monoclinic ZrO2 (P21/c), Cr on Zr's site, charge 0, spin 1, about C1 symmetry, nucleus: Zr with 7 O at 2.04 to 2.28 Å, 3.1 Å from the atom with the most spin | DFT-HSE06 (remark: hardly checked against measurements for such a metal; the isotropic part is numerically unsure by about 3 MHz; the isotropic part lacks core polarization) | ⁹¹Zr hyperfine interaction tensor eigenvalue closest to zero -8.50 MHz | ⁹¹Zr principal hyperfine coupling constant of intermediate magnitude -9.17 MHz | A(⁹¹Zr) principal value (largest in magnitude) -11.4 MHz